Simulation summary

Crystal & Symmetry & Theory & Result \\
\hline
KCr(CO3)(PO4) & P21 & r²SCAN+U & size of the Cr NMR quadrupolar coupling C_Q 27.4 MHz; highest Cr NQR frequency 13.7 MHz; V_zz at the C nucleus 2.61 ×10²¹ V/m²; η of the EFG at C 0.68; V_zz at the P nucleus -1.05 ×10²¹ V/m²; η of the EFG at P 0.50 \\
rhombohedral CaIr12B6 & R-3m, #166 & r2SCAN & size of the B NMR quadrupolar coupling C_Q 0.578 MHz; highest B NQR frequency 0.322 MHz \\
monoclinic Nd5As2O10Cl & C2/m, #12 & r2SCAN & size of the Cl NMR quadrupolar coupling C_Q 7.66 MHz; highest Cl NQR frequency 4.29 MHz \\
Cs2Zn3GeP4 & C222 & r²SCAN+rVV10 & size of the Ge NMR quadrupolar coupling C_Q 9.79 MHz; highest Ge NQR frequency 1.63 MHz; V_zz at the P nucleus 6.00 ×10²¹ V/m²; η of the EFG at P 0.06 \\